With DFT-r2SCAN, we obtain for O vacancy with added F near the amorphous HfO2/amorphous InGaZnO4 interface (0.0 Å deep in a-HfO2, measured from interface 1) (remark: one site in one model; includes a wider rearrangement of the stack; a lower structure may be missing; not checked against measurements) a F dissociation energy to interstitial F 5.5 Å into a-HfO2, EF at the VBM of a-InGaZnO4 of -0.85 eV, a binding energy relative to interstitial F 5.5 Å into amorphous HfO2, bound positive, midgap Fermi level of amorphous InGaZnO4 of 0.66 eV and a fluorine binding energy with respect to interstitial F 5.5 Å into amorphous HfO2 (positive = bound), Fermi level at the conduction-band minimum of amorphous InGaZnO4 of 1.02 eV.